Compound & Space group & Case & Functional & Volume [Å³ per atom] \\
\hline
orthorhombic CaZnO$_2$ & Cmmm & - & LDA & 14.6 \\
MgZn2Te3 & P3m1 & - & PBEsol & 29.7 \\
TiRuCo2Si8 & P2/m, no. 10 & under 4 GPa & PET-OMat-S (machine-learned potential) & 13.9 \\
rhombohedral cobalt monoaluminide & R$\bar{3}$m & - & PBEsol & 12.0 \\